Computed values

Task: estimate the HSE06 hybrid DFT result for an Al–Ga defect pair (Al<sub>Sn</sub>–Ga<sub>Sn</sub>) in cassiterite (SnO<sub>2</sub>) (charge -1, spin 1/2, about Cs symmetry, nucleus: Sn with 6 O at 2.06 to 2.10 Å, 3.69 Å from the atom with the most spin) (remark: the isotropic part lacks core polarization).
Answer: isotropic ¹¹⁹Sn hyperfine coupling constant A<sub>iso</sub> 14.9 MHz and A<sub>dip</sub>(¹¹⁹Sn) (A∥ = A<sub>iso</sub> + 2A_dip) -0.44 MHz